{"formula": "Ba dissolved in Al at 900 K", "xc": "DFT-r2SCAN", "free energy of segregation to grain boundaries [eV]": -2.14, "segregation energy at the deepest site [eV]": -3.55, "volume added per dissolved atom [Å³]": 32.8}
{"formula": "La dissolved in Cu at 650 K", "xc": "DFT-r2SCAN", "free energy of segregation to grain boundaries [eV]": -1.90, "segregation energy at the deepest site [eV]": -2.42, "volume added per dissolved atom [Å³]": 22.4}
{"formula": "Ba dissolved in Cu at 700 K", "xc": "DFT-r2SCAN", "free energy of segregation to grain boundaries [eV]": -2.25, "segregation energy at the deepest site [eV]": -2.83, "volume added per dissolved atom [Å³]": 25.4}
{"formula": "Nb dissolved in Cu at 550 K", "xc": "DFT-r2SCAN", "free energy of segregation to grain boundaries [eV]": -0.714, "segregation energy at the deepest site [eV]": -0.826, "volume added per dissolved atom [Å³]": 8.15}
{"formula": "Mn in Cu at 800 K", "xc": "DFT-r2SCAN", "free energy of segregation to grain boundaries [eV]": -0.239, "segregation energy at the deepest site [eV]": -0.346, "volume added per dissolved atom [Å³]": 3.48}
{"formula": "In dissolved in Cu at 550 K", "xc": "DFT-r2SCAN", "free energy of segregation to grain boundaries [eV]": -0.578, "segregation energy at the deepest site [eV]": -0.925, "volume added per dissolved atom [Å³]": 9.81}
{"formula": "Bi dissolved in Cu at 550 K", "xc": "DFT-r2SCAN", "free energy of segregation to grain boundaries [eV]": -1.05, "segregation energy at the deepest site [eV]": -1.52, "volume added per dissolved atom [Å³]": 16.3}
{"formula": "Ru in Cu at 600 K", "xc": "DFT-r2SCAN", "free energy of segregation to grain boundaries [eV]": -0.176, "segregation energy at the deepest site [eV]": -0.251, "volume added per dissolved atom [Å³]": 3.06}
{"formula": "Re dissolved in Ni at 600 K", "xc": "DFT-r2SCAN", "free energy of segregation to grain boundaries [eV]": -0.080, "segregation energy at the deepest site [eV]": -0.128, "volume added per dissolved atom [Å³]": 4.38}
{"formula": "Li dissolved in Cu at 600 K", "xc": "DFT-r2SCAN", "free energy of segregation to grain boundaries [eV]": -0.236, "segregation energy at the deepest site [eV]": -0.238, "volume added per dissolved atom [Å³]": 0.374}
{"formula": "La dissolved in Al at 600 K", "xc": "DFT-r2SCAN", "free energy of segregation to grain boundaries [eV]": -1.76, "segregation energy at the deepest site [eV]": -2.38, "volume added per dissolved atom [Å³]": 27.0}